Computed values

1. chalcopyrite LiInTe2 (space group I-42d): r²SCAN+D3(BJ) (remark: without LO-TO splitting) highest Γ-point phonon frequency 334 cm⁻¹
2. AuGaTe2 (space group P1): rVV10 (remark: without LO-TO splitting) highest Γ-point phonon frequency 219 cm⁻¹
3. ZnNi2Ga (space group Fm-3m): r2SCAN meta-GGA (remark: without LO-TO splitting) highest Γ-point phonon frequency 235 cm⁻¹
4. SrGaInS4 (space group P4/nbm): DFT (PBEsol) (remark: without LO-TO splitting) highest Γ-point phonon frequency 370 cm⁻¹
5. L12 MnPt3 (space group Pm-3m): r2SCAN meta-GGA (remark: without LO-TO splitting) highest Γ-point phonon frequency 208 cm⁻¹
6. ordered AlP0.5As0.5 (space group P-4m2), at 2 GPa: r2SCAN meta-GGA (remark: without LO-TO splitting) highest Γ-point phonon frequency 432 cm⁻¹
7. La2RuTe (space group R-3m): HSE06 hybrid DFT (remark: without LO-TO splitting) highest Γ-point phonon frequency 151 cm⁻¹
8. Cd4ZnS4Te (space group I-4m2): r2SCAN meta-GGA (remark: without LO-TO splitting) highest Γ-point phonon frequency 288 cm⁻¹
9. HfRh2Fe (space group P4/mmm): DFT (PBEsol) (remark: not the ground state; without LO-TO splitting) highest Γ-point phonon frequency 227 cm⁻¹
10. CuBSSe (space group I212121): r2SCAN meta-GGA (remark: without LO-TO splitting) highest Γ-point phonon frequency 632 cm⁻¹
11. LaIr3Pt2 (space group P6/mmm): PET-OMat-S (machine-learned potential) (remark: without LO-TO splitting) highest Γ-point phonon frequency 208 cm⁻¹
12. NaSe (space group P-1): DFT (PBEsol) (remark: without LO-TO splitting) highest Γ-point phonon frequency 207 cm⁻¹